vdW-DF-cx run on orthorhombic FrLiHgTeSe (space group No. 20) finished: directional harmonic mean hole mass ⟨1/mh*⟩⁻¹ = 0.307 m0